Calculated properties

[r2SCAN meta-GGA] non-crystalline In–Ga–Zn oxide with [In]:[Ga]:[Zn] = 1:3:6, Zn atom (bonded to 4 O; 3.28 Å from the defect) at an O vacancy holding one H (charge +1; as H on metal; the missing O was bonded to 1 Ga and 3 Zn; nearest metals Zn at 1.8 Å, Zn at 1.8 Å, Zn at 2.7 Å, Zn at 2.9 Å and Ga at 2.9 Å) (remark: such values missed their lab check; a learned potential made the glass; includes a lasting rearrangement of the glass): zinc-67 quadrupolar coupling C_Q = 15.6 MHz, EFG asymmetry parameter η = 0.51
[LAK on r2SCAN geometries] amorphous ternary oxide containing gallium and zinc in a mole ratio of 1 to 5, Zn atom (bonded to 4 O; to 3 O without the defect; 3.98 Å from the defect) at an O vacancy (charge 0; the missing O was bonded to 1 Ga and 3 Zn; nearest metals Zn at 1.6 Å, Ga at 1.6 Å, Zn at 2.4 Å, Zn at 2.4 Å and Ga at 3.2 Å) (remark: such values missed their lab check; a learned potential made the glass): zinc-67 quadrupolar coupling C_Q = -39.7 MHz
[HSE06 on r2SCAN geometries] amorphous ternary oxide containing indium and zinc in a mole ratio of 1 to 5, Zn atom (bonded to 4 O; 3.90 Å from the defect) at interstitial H (charge -1; as a hydroxyl; nearest metals Zn at 2.3 Å, Zn at 2.5 Å, Zn at 2.5 Å, Zn at 2.5 Å and In at 2.8 Å) (remark: such values missed their lab check; a learned potential made the glass; it may ionize in a larger cell; metals trap two of the electrons, and in HSE06 such forms are almost never as stable as charge +1; includes a lasting rearrangement of the glass): zinc-67 quadrupolar coupling C_Q = 15.6 MHz
[HSE06 on r2SCAN geometries] non-crystalline In–Ga–Zn oxide with [In]:[Ga]:[Zn] = 2:1:3, Zn atom (bonded to 4 O; 3.80 Å from the defect) at an O vacancy (charge 0; the missing O was bonded to 3 In; nearest metals In at 1.9 Å, In at 2.0 Å, In at 2.6 Å, Ga at 2.7 Å and Ga at 3.2 Å) (remark: such values missed their lab check; a learned potential made the glass; the sign means little, as η is near 1): zinc-67 quadrupolar coupling C_Q = -16.2 MHz
[r2SCAN meta-GGA] amorphous In-Zn oxide (In:Zn = 1:1), Zn atom (bonded to 4 O; 2.86 Å from the defect) at interstitial H (charge +1; as a hydroxyl; nearest metals Zn at 2.5 Å, Zn at 2.5 Å, In at 2.6 Å, Zn at 2.9 Å and Zn at 2.9 Å) (remark: such values missed their lab check; a learned potential made the glass): zinc-67 quadrupolar coupling C_Q = 26.8 MHz, EFG asymmetry parameter η = 0.46
[HSE06 on r2SCAN geometries] amorphous ternary oxide containing gallium and zinc in a mole ratio of 1 to 1, Zn atom (bonded to 4 O; to 3 O without the defect; 3.39 Å from the defect) at interstitial H (charge +1; as a hydroxyl; nearest metals Zn at 2.3 Å, Ga at 2.6 Å, Ga at 2.6 Å, Zn at 2.6 Å and Zn at 2.7 Å) (remark: such values missed their lab check; a learned potential made the glass): zinc-67 quadrupolar coupling C_Q = 45.0 MHz
[LAK on r2SCAN geometries] amorphous ternary oxide containing indium and zinc in a mole ratio of 1 to 3, Zn atom (bonded to 4 O; 2.80 Å from the defect) at an O vacancy holding one H (charge -1; as H on metal; the missing O was bonded to 1 In and 3 Zn; nearest metals Zn at 1.3 Å, In at 2.0 Å, Zn at 2.1 Å, Zn at 2.3 Å and Zn at 3.1 Å) (remark: such values missed their lab check; a learned potential made the glass; it may ionize in a larger cell; metals trap two of the electrons, and in HSE06 such forms are almost never as stable as charge +1): zinc-67 quadrupolar coupling C_Q = 31.3 MHz